crystal  symmetry  method  remark  total-energy difference E − E(ordered P63/mmc) [meV atom⁻¹]
FeWP2  P-6m2  vdW-DF3-opt2  doubtful: it includes the strain energy of another functional's geometry  59.84
hexagonal ordered Hf0.5Zr0.5C  P-6m2  MACE-MPA-0 (machine-learned potential)  -  7.198
trigonal zinc molybdenum nitride (ZnMoN2)  P-3m1  HISS  doubtful: it includes the strain energy of another functional's geometry  404.2
hexagonal lithium tantalum oxide (LiTaO2)  P-6m2  WC  doubtful: it includes the strain energy of another functional's geometry  616.9
hexagonal magnesium molybdenum nitride (MgMoN2)  P-6m2  rSCAN  doubtful: it includes the strain energy of another functional's geometry  486.6
Fe3Cu  Cmcm  HSE  doubtful: it includes the strain energy of another functional's geometry  -147.7
hexagonal scandium niobium nitride (ScNbN2)  P-6m2  BLYP  doubtful: it includes the strain energy of another functional's geometry  162.6